Calculated properties

crystal	space group	system	functional	remark	result
padmaite (PdBiSe)	-	neutral H in an interstitial position, 24-atom cell, from the pure elements	optB88-vdW	doubtful: it includes the strain energy of another functional's geometry	formation energy 0.9 eV
ZrNb2CrC4	R3m	(11-20) face, 6.3 Å film	GGA-PBEsol	-	net magnetic moment 0.0 μB per atom
ZrNbMn4	P-3m1	-	r2SCAN meta-GGA	doubtful: the cells may be in different spin or electronic states, so their differences needn't come from the stated change	density of states within about 0.4 eV of the Fermi level 0.855 states/eV per atom; shear modulus (Hill average) 92.62 GPa; Young's modulus (Hill average) 206.0 GPa; elastic constant C11 226.9 GPa; elastic constant C12 11.66 GPa; elastic constant C13 28.30 GPa
RbInPo	Cmcm	(110) face, 8.9 Å film	GGA-PBEsol	-	ionization potential 4.3 eV
ZrNH	F-43m	(110) surface, 8.8 Å film	r²SCAN+SOC	-	ionization potential 4.6 eV
Mg2Cd2S3Te	P3m1	P substituting for Te, 1 in 4	r²SCAN+rVV10	doubtful: the moment doesn't fit the electron count, so bands are partly filled on this k-mesh	net spin moment of the cell 0.556 μB; largest spin moment on one atom 0.151 μB
ordered Hf2Fe2IrRhAl1.5In0.5	Fmm2	-	PET-OMat-S (machine-learned potential)	-	transverse speed of sound in a polycrystal 2.810 km/s; elastic Debye temperature 377.9 K
ZrNb2CN2	P-3m1	Ta substituting for Zr, 1 in 4	mBEEF	doubtful: it includes the strain energy of another functional's geometry	substitution energy 2.2 eV